Relaxed structures from a DFT study of AlH(CH3) adsorbed on Al/Rh-terminated RhAl(110) precovered with 3.0 PF3 per nm²

They can include metastable forms and reference structures, such as a clean host or a free molecule. Learned potentials proposed many of the starting structures, and made any amorphous part.

A slab (Al33CF9H4P3Rh32), relaxed in rev-vdW-DF2 with the first 32 atoms held:
82
Lattice="10.3569 0 0 -3.4523 9.7646 0 0 0 25" pbc="T T F"
Rh 0.863 1.221 6
Al 3.452 1.221 6
Rh 6.042 1.221 6
Al 8.631 1.221 6
Al 0 3.662 6
Rh 2.589 3.662 6
Al 5.178 3.662 6
Rh 7.768 3.662 6
Rh -0.863 6.103 6
Al 1.726 6.103 6
Rh 4.315 6.103 6
Al 6.905 6.103 6
Al -1.726 8.544 6
Rh 0.863 8.544 6
Al 3.452 8.544 6
Rh 6.042 8.544 6
Al 0 0 8.114
Rh 2.589 0 8.114
Al 5.178 0 8.114
Rh 7.768 0 8.114
Rh -0.863 2.441 8.114
Al 1.726 2.441 8.114
Rh 4.315 2.441 8.114
Al 6.905 2.441 8.114
Al -1.726 4.882 8.114
Rh 0.863 4.882 8.114
Al 3.452 4.882 8.114
Rh 6.042 4.882 8.114
Rh -2.589 7.324 8.114
Al 0 7.324 8.114
Rh 2.589 7.324 8.114
Al 5.179 7.324 8.114
Rh 0.87 1.22 10.242
Al 3.459 1.232 10.239
Rh 6.051 1.209 10.17
Al 8.632 1.223 10.233
Al 0.007 3.672 10.235
Rh 2.581 3.665 10.171
Al 5.166 3.656 10.237
Rh 7.765 3.668 10.242
Rh -0.857 6.096 10.171
Al 1.721 6.095 10.244
Al 6.913 6.113 10.239
Al -1.728 8.531 10.237
Al 3.451 8.542 10.25
Rh 6.028 8.549 10.17
Rh 4.315 6.104 10.253
Rh 0.864 8.544 10.253
Rh 4.298 2.449 12.241
Rh -2.576 7.31 12.241
Rh 7.805 0.053 12.31
Al 6.849 2.43 12.317
Rh 0.862 4.88 12.253
Al 6.912 9.709 12.317
Al 5.211 0.052 12.375
Rh -0.849 2.462 12.425
Al 1.732 2.465 12.39
Al -1.706 4.896 12.391
Al 3.423 4.858 12.367
Al -0.013 7.288 12.367
Al 5.216 7.372 12.375
Rh 6.035 4.891 12.459
Rh 2.596 7.333 12.47
Rh -0.853 9.762 12.459
H -0.61 2.792 14.022
Al 8.577 1.147 14.343
P 6.056 4.751 14.623
P 2.651 7.41 14.641
P -0.993 9.736 14.623
F 1.084 0.361 15.34
F 6.878 3.582 15.341
F 4.712 4.529 15.432
F 4.044 7.341 15.403
F -0.758 8.394 15.433
F 2.115 8.698 15.403
F 3.379 0.905 15.506
F 6.633 5.928 15.506
F 1.897 6.338 15.522
C 8.473 1.008 16.282
H 8.907 0.053 16.616
H 7.42 1.029 16.603
H 9.006 1.827 16.786

A slab (Al33CF9H4P3Rh32), relaxed in rev-vdW-DF2 with the first 32 atoms held:
82
Lattice="10.3569 0 0 -3.4523 9.7646 0 0 0 25" pbc="T T F"
Rh 0.863 1.221 6
Al 3.452 1.221 6
Rh 6.042 1.221 6
Al 8.631 1.221 6
Al 0 3.662 6
Rh 2.589 3.662 6
Al 5.178 3.662 6
Rh 7.768 3.662 6
Rh -0.863 6.103 6
Al 1.726 6.103 6
Rh 4.315 6.103 6
Al 6.905 6.103 6
Al -1.726 8.544 6
Rh 0.863 8.544 6
Al 3.452 8.544 6
Rh 6.042 8.544 6
Al 0 0 8.114
Rh 2.589 0 8.114
Al 5.178 0 8.114
Rh 7.768 0 8.114
Rh -0.863 2.441 8.114
Al 1.726 2.441 8.114
Rh 4.315 2.441 8.114
Al 6.905 2.441 8.114
Al -1.726 4.882 8.114
Rh 0.863 4.882 8.114
Al 3.452 4.882 8.114
Rh 6.042 4.882 8.114
Rh -2.589 7.324 8.114
Al 0 7.324 8.114
Rh 2.589 7.324 8.114
Al 5.179 7.324 8.114
Rh 0.908 1.194 10.216
Al 3.467 1.233 10.239
Rh 6.09 1.19 10.206
Al 8.649 1.247 10.239
Al -0.01 3.648 10.23
Al 5.171 3.647 10.235
Rh 2.569 3.664 10.176
Rh 7.727 3.696 10.217
Rh -0.854 6.085 10.176
Al 1.724 6.099 10.241
Rh 4.32 6.099 10.235
Al 6.911 6.12 10.239
Al -1.737 8.533 10.235
Rh 0.858 8.547 10.235
Rh 5.996 8.58 10.206
Al 3.45 8.54 10.258
Rh 4.33 2.43 12.229
Rh -0.847 2.464 12.238
Rh 7.753 7.333 12.229
Al 0.008 0.009 12.349
Al 6.911 2.452 12.349
Al 3.457 4.816 12.316
Rh 0.886 4.914 12.316
Al -0.064 7.306 12.316
Al 5.177 0.012 12.363
Al 1.722 2.494 12.44
Al -1.675 4.896 12.44
Rh 2.588 7.322 12.415
Al 5.19 7.326 12.362
Rh 2.595 0.01 12.466
Rh 7.781 0.019 12.47
Rh 6.049 4.892 12.466
H 2.694 7.458 14.071
Al 1.603 5.932 14.365
P 6 4.857 14.634
P -0.876 9.719 14.634
P 7.842 0.103 14.656
F 8.632 1.229 15.431
F 6.323 3.519 15.423
F 4.65 5.202 15.408
F -0.105 8.559 15.409
F -2.246 9.583 15.422
F 6.48 0.226 15.462
F 3.161 1.157 15.481
F 6.942 5.805 15.48
F 4.971 8.629 15.46
C 1.516 5.821 16.307
H 0.467 5.838 16.64
H 1.961 4.874 16.653
H 2.049 6.652 16.793

A slab (Al33CF9H4P3Rh32), relaxed in rev-vdW-DF2 with the first 32 atoms held:
82
Lattice="10.3569 0 0 -3.4523 9.7646 0 0 0 25" pbc="T T F"
Rh 0.863 1.221 6
Al 3.452 1.221 6
Rh 6.042 1.221 6
Al 8.631 1.221 6
Al 0 3.662 6
Rh 2.589 3.662 6
Al 5.178 3.662 6
Rh 7.768 3.662 6
Rh -0.863 6.103 6
Al 1.726 6.103 6
Rh 4.315 6.103 6
Al 6.905 6.103 6
Al -1.726 8.544 6
Rh 0.863 8.544 6
Al 3.452 8.544 6
Rh 6.042 8.544 6
Al 0 0 8.114
Rh 2.589 0 8.114
Al 5.178 0 8.114
Rh 7.768 0 8.114
Rh -0.863 2.441 8.114
Al 1.726 2.441 8.114
Rh 4.315 2.441 8.114
Al 6.905 2.441 8.114
Al -1.726 4.882 8.114
Rh 0.863 4.882 8.114
Al 3.452 4.882 8.114
Rh 6.042 4.882 8.114
Rh -2.589 7.324 8.114
Al 0 7.324 8.114
Rh 2.589 7.324 8.114
Al 5.179 7.324 8.114
Rh 0.869 1.215 10.233
Al 3.463 1.236 10.235
Rh 6.084 1.185 10.207
Al 5.175 3.646 10.24
Al 0.004 3.667 10.238
Rh 2.58 3.681 10.177
Rh 7.764 3.663 10.237
Rh -0.844 6.101 10.178
Al 1.736 6.119 10.228
Rh 4.355 6.07 10.215
Al 6.914 6.118 10.235
Al -1.741 8.535 10.24
Al 3.434 8.522 10.243
Rh 0.816 8.572 10.216
Rh 5.991 8.573 10.206
Al 8.631 1.223 10.253
Rh 4.336 2.442 12.231
Rh 2.575 7.307 12.24
Rh 7.757 7.345 12.23
Al 1.791 2.459 12.32
Al -1.739 4.949 12.324
Rh 0.841 4.855 12.312
Al 5.176 7.301 12.35
Al 1.698 9.76 12.349
Al 6.898 2.427 12.369
Rh 9.489 2.448 12.401
Al 3.396 4.875 12.436
Al 0.006 7.272 12.432
Al 6.887 9.756 12.361
Rh 6.034 4.875 12.466
Rh 4.292 9.743 12.478
Rh -0.877 9.762 12.466
H 9.528 2.192 14.037
Al 0.094 3.839 14.345
P 6.037 4.791 14.636
P 4.102 9.463 14.643
P -0.955 9.731 14.635
F 4.664 8.15 15.34
F 2.671 9.445 15.332
F 1.096 0.114 15.377
F 6.607 3.502 15.376
F 3.257 1.07 15.478
F 4.687 4.897 15.458
F 6.86 5.852 15.475
F -0.443 8.475 15.454
F 8.22 0.73 15.639
C 0.078 3.864 16.293
H 0.646 3.004 16.684
H -0.954 3.775 16.668
H 0.522 4.784 16.697

A slab (Al32F9P3Rh32), relaxed in rev-vdW-DF2 with the first 32 atoms held:
76
Lattice="10.3569 0 0 -3.4523 9.7646 0 0 0 25" pbc="T T F"
Rh 0.863 1.221 6
Al 3.452 1.221 6
Rh 6.042 1.221 6
Al 8.631 1.221 6
Al 0 3.662 6
Rh 2.589 3.662 6
Al 5.178 3.662 6
Rh 7.768 3.662 6
Rh -0.863 6.103 6
Al 1.726 6.103 6
Rh 4.315 6.103 6
Al 6.905 6.103 6
Al -1.726 8.544 6
Rh 0.863 8.544 6
Al 3.452 8.544 6
Rh 6.042 8.544 6
Al 0 0 8.114
Rh 2.589 0 8.114
Al 5.178 0 8.114
Rh 7.768 0 8.114
Rh -0.863 2.441 8.114
Al 1.726 2.441 8.114
Rh 4.315 2.441 8.114
Al 6.905 2.441 8.114
Al -1.726 4.882 8.114
Rh 0.863 4.882 8.114
Al 3.452 4.882 8.114
Rh 6.042 4.882 8.114
Rh -2.589 7.324 8.114
Al 0 7.324 8.114
Rh 2.589 7.324 8.114
Al 5.179 7.324 8.114
Rh 0.91 1.187 10.209
Al 3.461 1.231 10.247
Rh 6.043 1.224 10.176
Al 8.637 1.23 10.231
Al -0.006 3.653 10.233
Rh 2.586 3.659 10.179
Al 5.167 3.655 10.247
Rh 7.72 3.695 10.209
Rh -0.865 6.099 10.179
Al 1.717 6.09 10.246
Rh 4.312 6.106 10.243
Al 6.911 6.115 10.247
Al -1.729 8.532 10.247
Rh 0.867 8.542 10.243
Rh 6.045 8.546 10.176
Al 3.46 8.555 10.243
Rh 7.773 0.007 12.243
Rh -0.863 2.442 12.219
Rh 0.854 4.87 12.248
Rh 4.315 2.445 12.253
Rh -2.585 7.324 12.253
Al 5.203 0.043 12.361
Al 10.324 0.026 12.412
Al 6.94 2.419 12.412
Al 1.694 2.453 12.426
Al -1.704 4.856 12.426
Al 3.411 4.857 12.368
Al -0.01 7.277 12.368
Rh 2.596 7.333 12.448
Al 5.21 7.361 12.361
Rh 6.023 4.889 12.453
Rh -0.85 9.75 12.453
P 6.032 4.751 14.626
P 2.7 7.482 14.618
P -0.982 9.72 14.627
F 1.097 0.286 15.346
F 6.794 3.562 15.346
F 4.666 4.595 15.412
F 4.106 7.428 15.351
F -0.679 8.381 15.417
F 2.179 8.79 15.35
F 3.374 0.92 15.488
F 6.643 5.921 15.492
F 1.957 6.431 15.529
